DFT results

monoclinic Hf2ZnSi (space group P2_1/m, monoclinic) | r²SCAN | resistivity times mean free path along worst axis 35.5 ×10⁻¹⁶ Ω m²
NiPt2Zn3 (space group P4/mmm) | r²SCAN | formation energy -0.49 eV/atom
SrMn2AsP (space group I4mm) | r²SCAN | Curie Weiss temperature -3030 K
MgAgCd2 (space group Pmmn) | r²SCAN | nearest neighbours (Mg–Ag) 2.93 Å | nearest neighbours (Mg–Cd) 2.98 Å
Co3PdGa4 (space group Pmmm) | r²SCAN | electrons per atom (filled shells, Ga 4p) 2.3 | band centre from the Fermi level (filled shells, Ga 4p) -4.69 eV
KCu3F8 (space group C2/m) | r²SCAN | energy above hull 27 meV/atom | cohesive energy 3.64 eV/atom | density 4.23 g/cm³
monoclinic Cs2Rb2RuO4 (space group C2/m, monoclinic) | r²SCAN | electron density of states mass 7.8 m_e | effective density of conduction states at 300 K 5.4e+20 per cm³ | distance to the next conduction band of its spin 0.67 eV | hole mass 20 m_e | hole density of states mass 12 m_e | effective density of valence states at 300 K 1.1e+21 per cm³
Rb3Ag2UCl9 (space group C2/m) | r²SCAN+U | sizes of spin moments (with spin-orbit coupling, U) 1.78 μB | net spin moment (with spin-orbit coupling) 1.89 μB per formula unit
Rb2BeHfSe4 (space group Fddd) | r²SCAN+rVV10 | mean electron effective mass 1.10 m_e
Cs3InSb2 (space group Ibam) | r²SCAN+rVV10 shifted to the HSE06 gap | refractive index at 589 nm (along a) 3.02 | refractive index at 589 nm (along b) 2.87 | refractive index at 589 nm (along c) 3.50
LaMn4Sb12 (space group Im-3) | r²SCAN | field gradient Vzz (La) -1.44 ×10²¹ V/m² | field gradient's asymmetry (La) 0.84 | quadrupole coupling size (La) 7.16 MHz | highest NQR line (La) 1.42 MHz | field gradient Vzz (Mn) 0.27 ×10²¹ V/m² | field gradient's asymmetry (Mn) 0.63
LiThAsO (space group P4/nmm) | r²SCAN | field gradient Vzz (O) 0.45 ×10²¹ V/m² | field gradient's asymmetry (O) 0.00 | quadrupole coupling size (O) 0.281 MHz | highest NQR line (O) 0.084 MHz
monoclinic CeVOTe2 (space group C2/m, monoclinic) | r²SCAN | formation energy -1.85 eV/atom
orthorhombic Na3IBr2 (space group Immm, orthorhombic) | r²SCAN+rVV10 | distance to the next valence band 0.29 eV
rhombohedral Ni3Pd2 (space group R-3m, rhombohedral) | r²SCAN | volume 12.6 Å³/atom
orthorhombic TiAl5 (space group Cmmm, orthorhombic) | r²SCAN | nearest neighbours (Al–Al) 2.76 Å | nearest neighbours (Ti–Al) 2.76 Å
cubic Mn7O12 (space group Im-3, cubic) | r²SCAN+U | states at the Fermi level per eV per atom of its element (Mn 3d) 0.34 | states at the Fermi level per eV per atom of its element (O 2p) 0.12
tetragonal Ti3Pt4Sb4 (space group I-42m, tetragonal) | r²SCAN | elastic constant (C11) 185 GPa | elastic constant (C12) 111 GPa | elastic constant (C13) 108 GPa | elastic constant (C33) 180 GPa | elastic constant (C44) 59.5 GPa | elastic constant (C66) 66.0 GPa
orthorhombic LaNiAl (space group Pnma, orthorhombic) | r²SCAN | states at the Fermi level 0.30 per eV per atom
orthorhombic TiPtIn2 (space group Cmcm, orthorhombic) | r²SCAN (remark: metallic, and in good metals electrons carry most of the heat) | bulk over shear modulus 3.45 | longitudinal sound speed 3.70 km/s | transverse sound speed 1.69 km/s | mean sound speed 1.91 km/s | Debye temperature 210 K | minimum lattice thermal conductivity 0.54 W/(m K)
tetragonal Sr2Rh3AuSn4 (space group P-4m2, tetragonal) | r²SCAN | calculated band gap 0.00 eV
AgAl6 (space group R-3) | r²SCAN | mean Bader basin volume (Ag) 21.4 Å³ | mean Bader basin volume (Al) 15.4 Å³
MgCo2F6 (space group R3) | r²SCAN+U shifted to the HSE06 gap | onset of direct absorption at 1 per μm 5.58 eV | calculated onset above band gap 0.78 eV | onset of direct absorption at 10 per μm 7.30 eV | direct absorption at 589 nm 0.00 per μm | efficiency of an ideal solar cell 0.5 μm thick by direct absorption 0.0 %
trigonal Sr3Mn2RhO9 (space group P-3m1, trigonal) | r²SCAN+U | plasma frequency 3.17 eV | rms Fermi velocity 4.23 ×10⁵ m/s | resistivity times mean free path 23.5 ×10⁻¹⁶ Ω m² | lowest plasma frequency 2.77 eV | highest plasma frequency 3.36 eV | resistivity times mean free path along best axis 19.6 ×10⁻¹⁶ Ω m²
monoclinic KCu2H3Se2O10 (space group C2/m, monoclinic) | r²SCAN shifted to the HSE06 gap | refractive index at long wavelengths 1.72 | electronic permittivity 2.96 | refractive index at 589 nm 1.74 | birefringence at long wavelengths 0.072 | birefringence at 589 nm 0.078 | Abbe number 43
LaOs2Al2B (space group P4/mmm) | r²SCAN | interband ε2 (0.5 eV) 51 | interband ε2 (0.75 eV) 40 | interband ε2 (1 eV) 21 | interband ε2 (1.25 eV) 21 | interband ε2 (1.5 eV) 15 | interband ε2 (2 eV) 13
hexagonal CaZnOSe (space group P6_3mc, hexagonal) | r²SCAN | field gradient Vzz (Ca) 5.12 ×10²¹ V/m² | field gradient's asymmetry (Ca) 0.00 | quadrupole coupling size (Ca) 5.05 MHz | highest NQR line (Ca) 1.08 MHz | field gradient Vzz (Zn) -6.42 ×10²¹ V/m² | field gradient's asymmetry (Zn) 0.00
rhombohedral In8GaSn6 (space group R-3, rhombohedral) | r²SCAN | volume 27.6 Å³/atom
La5Mg2Sn (space group I4/mmm) | r²SCAN | volume 32.4 Å³/atom
tetragonal LaPd2Au4 (space group I4/mmm, tetragonal) | r²SCAN | calculated band gap 0.00 eV
trigonal PbMgCoF6 (space group P-31c, trigonal) | r²SCAN+U | formation energy -2.90 eV/atom
monoclinic BaFe2Nb2(PO4)6 (space group P2_1/c, monoclinic) | r²SCAN+U | formation energy -2.62 eV/atom